Computed values

PS₂SeZn (No. 12) / r2SCAN+rVV10 / layer electron affinity: 3.70 eV / layer thickness between outermost nuclei: 3.44 Å / layer strain when freed: 0.0 % / layer spacing in the crystal: 6.62 Å / shortest contact between layers: 3.82 Å
CaO₃Se (No. 14) / r2SCAN+rVV10 / layer electron affinity: 1.21 eV / layer thickness between outermost nuclei: 3.93 Å / layer strain when freed: 0.0 % / layer spacing in the crystal: 6.17 Å / shortest contact between layers: 2.99 Å
AsSbSe₃ (No. 62) / r2SCAN+rVV10 / layer electron affinity: 4.29 eV / layer thickness between outermost nuclei: 6.34 Å / layer spacing in the crystal: 6.93 Å / shortest contact between layers: 3.39 Å
BrFIU (No. 160) / r2SCAN+rVV10 / layer electron affinity: 3.62 eV / layer net moment: 3 μB per formula unit / layer thickness between outermost nuclei: 4.15 Å / layer strain when freed: 0.0 % / layer spacing in the crystal: 7.39 Å / shortest contact between layers: 4.06 Å
Cu2CrS4 (P-42m) / r2SCAN+rVV10 / layer electron affinity: 5.10 eV / layer thickness between outermost nuclei: 2.56 Å / layer strain when freed: 0.0 % / layer spacing in the crystal: 5.12 Å / shortest contact between layers: 3.51 Å
BrClS₂Ta (No. 2) / r2SCAN+rVV10 / layer electron affinity: 3.76 eV / layer thickness between outermost nuclei: 4.07 Å / layer strain when freed: 0.0 % / layer spacing in the crystal: 6.41 Å / shortest contact between layers: 3.51 Å
PbGd2Br2 (P-3m1) / r2SCAN+rVV10 / layer electron affinity: 3.80 eV / layer thickness between outermost nuclei: 6.89 Å / layer strain when freed: -0.3 % / layer spacing in the crystal: 9.83 Å / shortest contact between layers: 3.90 Å
Sb₂SeTe₂ (No. 166) / r2SCAN+rVV10 / layer electron affinity: 4.24 eV / layer thickness between outermost nuclei: 7.06 Å / layer strain when freed: -0.3 % / layer spacing in the crystal: 10.17 Å / shortest contact between layers: 3.96 Å
Bi₂S₂Se (No. 166) / r2SCAN+rVV10 / layer electron affinity: 5.20 eV / layer thickness between outermost nuclei: 6.78 Å / layer strain when freed: -0.4 % / layer spacing in the crystal: 9.48 Å / shortest contact between layers: 3.60 Å
Br₂CdI₂In₂ (No. 12) / r2SCAN+rVV10 / layer electron affinity: 3.31 eV / layer thickness between outermost nuclei: 4.11 Å / layer spacing in the crystal: 7.03 Å / shortest contact between layers: 3.57 Å
BaSbSe2F (P-1) / r2SCAN+rVV10 / layer electron affinity: 4.03 eV / layer thickness between outermost nuclei: 10.59 Å / layer spacing in the crystal: 13.72 Å / shortest contact between layers: 3.67 Å
Se₄SnZr (No. 36) / r2SCAN+rVV10 / layer electron affinity: 4.13 eV / layer thickness between outermost nuclei: 7.11 Å / layer spacing in the crystal: 7.69 Å / shortest contact between layers: 3.72 Å
In2VTe4 (P-3m1) / r2SCAN+rVV10 / layer electron affinity: 3.80 eV / layer net moment: 3 μB per formula unit / layer thickness between outermost nuclei: 10.87 Å / layer strain when freed: 0.0 % / layer spacing in the crystal: 14.26 Å / shortest contact between layers: 4.20 Å
TiSnO3 (R-3) / r2SCAN+rVV10 / layer electron affinity: 3.27 eV / layer thickness between outermost nuclei: 4.39 Å / layer strain when freed: 0.0 % / layer spacing in the crystal: 6.85 Å / shortest contact between layers: 3.81 Å
MnS₄Ti (No. 10) / r2SCAN+rVV10 / layer electron affinity: 5.66 eV / layer thickness between outermost nuclei: 2.80 Å / layer strain when freed: 0.0 % / layer spacing in the crystal: 5.88 Å / shortest contact between layers: 3.62 Å
AsCoO₄ (No. 12) / r2SCAN+U+rVV10 / layer electron affinity: 5.61 eV / layer thickness between outermost nuclei: 1.97 Å / layer strain when freed: 0.0 % / layer spacing in the crystal: 4.49 Å / shortest contact between layers: 3.03 Å
Bi₂Sn₂Te₅ (No. 164) / r2SCAN+rVV10 / layer electron affinity: 4.25 eV / layer thickness between outermost nuclei: 14.89 Å / layer strain when freed: -0.3 % / layer spacing in the crystal: 17.76 Å / shortest contact between layers: 3.88 Å
Ni2PtSe6 (C2/m) / r2SCAN+rVV10 / layer electron affinity: 4.93 eV / layer thickness between outermost nuclei: 2.67 Å / layer spacing in the crystal: 5.03 Å / shortest contact between layers: 3.27 Å
C₁₀H₈Hg₂N₆S₄ (No. 15) / r2SCAN+rVV10 / layer electron affinity: 3.10 eV / layer thickness between outermost nuclei: 6.58 Å / layer spacing in the crystal: 6.84 Å / shortest contact between layers: 2.29 Å
Cl₂S₂Th (No. 12) / r2SCAN+rVV10 / layer electron affinity: 3.77 eV / layer thickness between outermost nuclei: 4.15 Å / layer spacing in the crystal: 6.21 Å / shortest contact between layers: 3.42 Å
AtBr₂Sb (No. 12) / r2SCAN+rVV10 / layer electron affinity: 3.96 eV / layer thickness between outermost nuclei: 3.72 Å / layer spacing in the crystal: 6.65 Å / shortest contact between layers: 3.91 Å
CI₂Y₂ (No. 164) / r2SCAN+rVV10 / layer electron affinity: 4.53 eV / layer thickness between outermost nuclei: 6.93 Å / layer strain when freed: 0.0 % / layer spacing in the crystal: 10.47 Å / shortest contact between layers: 4.18 Å
CrPS₄ (No. 12) / r2SCAN+rVV10 / layer electron affinity: 5.51 eV / layer thickness between outermost nuclei: 2.61 Å / layer spacing in the crystal: 5.72 Å / shortest contact between layers: 3.63 Å
NbS2ICl (P-1) / r2SCAN+rVV10 / layer electron affinity: 3.99 eV / layer thickness between outermost nuclei: 4.06 Å / layer spacing in the crystal: 6.57 Å / shortest contact between layers: 3.52 Å